We ran DFT (LDA) on triclinic PbCd₅Te₂S₄ in P1 (remark: doubtful: it includes the strain energy of another functional's geometry) and found that its ΔE_mix vs. R3 PbCd₅S₆ and R3 PbCd₅Te₆ is 0.707 meV per atom.
We ran AM05 on cubic BaSiCl₆ in Fm3̄m and found that its formation energy from the elements is -1.54 eV per atom.
When ScIn3Ga2N6 in P3m1 is calculated with DFT-HSE06, the unit-cell edge length a is 3.412 Å, the c-axis length is 16.56 Å, the calculated density is 6.098 g cm⁻³ and the mean NN distance is 2.034 Å.
We ran DFT-r2SCAN on tetragonal RuPt in P4/nmm and found that its elastic tensor component C13 is 204.9 GPa, its elastic tensor component C33 is 451.0 GPa, its elastic tensor component C44 is 126.8 GPa, its Poisson's ratio νH in the Hill approximation is 0.293, its aggregate compressional wave velocity VP is 5.356 km/s and its transverse sound velocity vt of the polycrystalline aggregate is 2.899 km/s.